When Zn substituting for Cd in Cu2CdGeS2Se2 [C2] (1 in 4) is calculated with HSE06, the computed largest gap near EF is 1.282 eV and the computed HOMO-LUMO energy gap ΔEHL is 1.282 eV.